DFT results

Formula & Symmetry & Case & Method & Result \\
\hline
LiCd2AlO4 & I-42m & - & MACE-MPA-0 (machine-learned potential) & softest optical mode frequency at q = 0 (negative if unstable) 106.5 1/cm \\
ZnGa2SiN4 & I-42m & on the lattice of ZnIn2SiN4 & r²SCAN & softest optical mode frequency at q = 0 (negative if unstable) 153.1 1/cm; mean clamped-ion dielectric constant 5.867; orientationally averaged refractive index in the long-wavelength limit 2.422 \\
SrV$_2$O$_6$ & C2/m & +2.4% (010) biaxial strain, out-of-plane dimension fixed & GGA-PBEsol & softest optical mode frequency at q = 0 (negative if unstable) 74.71 1/cm; mean clamped-ion dielectric constant 4.724; orientationally averaged refractive index in the long-wavelength limit 2.173 \\
CsRbNaAlH$_6$ & F-43m & +1% (001) biaxial strain, out-of-plane dimension fixed & GGA-PBEsol & softest optical mode frequency at q = 0 (negative if unstable) 82.26 1/cm; mean clamped-ion dielectric constant 3.687; orientationally averaged refractive index in the long-wavelength limit 1.920; birefringence Δn (n$_e$ − n$_o$) -0.003 \\
L12 TiAl3 & Pm-3m & - & PET-OMAD-S (machine-learned potential) & softest optical mode frequency at q = 0 (negative if unstable) 250.5 1/cm \\
cubic perovskite BaMoO$_3$ & - & -0.5% uniaxial strain parallel to [001] & GGA-PBEsol & softest optical mode frequency at q = 0 (negative if unstable) 138.9 1/cm \\
Ga$_2$TaAsO$_8$ & Cmmm & -1.2% (010) biaxial strain & r²SCAN & softest optical mode frequency at q = 0 (negative if unstable) -77.47 1/cm; mean clamped-ion dielectric constant 4.452; orientationally averaged refractive index in the long-wavelength limit 2.110 \\
NiAs-type PtSn & - & -0.75% (0001) biaxial strain & r²SCAN & softest optical mode frequency at q = 0 (negative if unstable) 78.55 1/cm \\
CsInBiH & P3m1 & - & r²SCAN & softest optical mode frequency at q = 0 (negative if unstable) 52.23 1/cm \\
α-SnO & - & -1% uniaxial strain parallel to [110] & optB88-vdW & softest optical mode frequency at q = 0 (negative if unstable) 109.3 1/cm \\
YTaAs & I4/mmm & - & optB88-vdW & softest optical mode frequency at q = 0 (negative if unstable) 110.6 1/cm \\
HfMoS4 & Pm & - & optB88-vdW & softest optical mode frequency at q = 0 (negative if unstable) 98.24 1/cm \\
ordered FrMg$_{0.5}$Zn$_{0.5}$I$_3$ & P-3m1 & - & GGA-PBEsol & softest optical mode frequency at q = 0 (negative if unstable) 22.82 1/cm; mean clamped-ion dielectric constant 4.206; orientationally averaged refractive index in the long-wavelength limit 2.051; birefringence Δn (n$_e$ − n$_o$) 0.025 \\
Ta3Nb5Pt2 & Amm2 & +3.6% shear strain between [010] and [100] & PET-MAD-S 1.6 (machine-learned potential) & softest optical mode frequency at q = 0 (negative if unstable) 28.50 1/cm \\
Mo$_2$CuAl & P4/mmm & - & GGA-PBEsol & softest optical mode frequency at q = 0 (negative if unstable) 140.7 1/cm \\
Cr$_2$Mn$_3$Al & P4/mmm & 5 GPa & GGA-PBEsol & softest optical mode frequency at q = 0 (negative if unstable) 113.0 1/cm \\
Mg$_2$PbSiSb$_4$ & I-4 & +1.6% (001) biaxial strain & GGA-PBEsol & softest optical mode frequency at q = 0 (negative if unstable) 34.59 1/cm \\
KIrS$_2$ & P-3m1 & - & PET-OMat-S (machine-learned potential) & softest optical mode frequency at q = 0 (negative if unstable) 94.10 1/cm; average κ$_L$ at 300 K 16.14 W m⁻¹ K⁻¹; κ$_L$ perpendicular to c at 300 K 22.62 W m⁻¹ K⁻¹; κ$_L$,c(300 K) 3.183 W m⁻¹ K⁻¹; lattice thermal conductivity (κ$_{xx}$ + κ$_{yy}$ + κ$_{zz}$)/3 at 300 K with one isotope per element 16.60 W m⁻¹ K⁻¹ \\
half-Heusler ScRhTe & - & +1.5% (001) biaxial strain & r²SCAN & softest optical mode frequency at q = 0 (negative if unstable) 160.0 1/cm \\
HfIn$_3$N$_4$ & Pm-3m & -0.8% (110) biaxial strain & GGA-PBEsol & softest optical mode frequency at q = 0 (negative if unstable) 104.5 1/cm \\
NiCu$_2$Al & P4/mmm & - & SevenNet-l3i5 (machine-learned potential) & softest optical mode frequency at q = 0 (negative if unstable) 159.5 1/cm \\
InGa2Al2N5 & R3m & - & r²SCAN & softest optical mode frequency at q = 0 (negative if unstable) 70.65 1/cm; average κ$_L$ at 300 K 78.24 W m⁻¹ K⁻¹; κ$_L$ perpendicular to c at 300 K 101.3 W m⁻¹ K⁻¹; lattice thermal conductivity (κ$_{xx}$ + κ$_{yy}$ + κ$_{zz}$)/3 at 300 K with one isotope per element 84.06 W m⁻¹ K⁻¹ \\
pyrite-type PtSb$_2$ & - & -0.75% (001) biaxial strain & SevenNet-0 (machine-learned potential) & softest optical mode frequency at q = 0 (negative if unstable) 41.97 1/cm \\
Hf$_2$Al & I4/mcm & keeping the Hf$_2$Si lattice & GGA-PBEsol & softest optical mode frequency at q = 0 (negative if unstable) 77.56 1/cm \\
TiNi$_2$P$_2$ & I4/mmm & - & optPBE-vdW & softest optical mode frequency at q = 0 (negative if unstable) 128.1 1/cm \\
CoSi & Pnma & -1.2% (001) biaxial strain & r²SCAN & softest optical mode frequency at q = 0 (negative if unstable) 151.0 1/cm \\
Ba2Pb2As2O & I4/mmm & - & HSE & softest optical mode frequency at q = 0 (negative if unstable) -133.7 1/cm \\
CuAl3As2Se2 & P-4m2 & - & r²SCAN & softest optical mode frequency at q = 0 (negative if unstable) 61.35 1/cm; average κ$_L$ at 300 K 10.59 W m⁻¹ K⁻¹; κ$_L$ perpendicular to c at 300 K 12.66 W m⁻¹ K⁻¹; κ$_L$,c(300 K) 6.440 W m⁻¹ K⁻¹; lattice thermal conductivity (κ$_{xx}$ + κ$_{yy}$ + κ$_{zz}$)/3 at 300 K with one isotope per element 10.74 W m⁻¹ K⁻¹ \\
ZnTl2 & I4/mcm & on the lattice of ZnIn2 & HSE & softest optical mode frequency at q = 0 (negative if unstable) 42.53 1/cm \\
SrMg$_4$Sc & F-43m & +2.4% uniaxial strain parallel to [110] & HSE & softest optical mode frequency at q = 0 (negative if unstable) 108.3 1/cm \\
Sr$_2$TeBr$_2$ & R-3m & +0.75% uniaxial strain parallel to [0001] & rVV10 & softest optical mode frequency at q = 0 (negative if unstable) 54.35 1/cm \\
K$_2$TlGaSe$_6$ & Cm & - & GGA-PBEsol & softest optical mode frequency at q = 0 (negative if unstable) 25.96 1/cm \\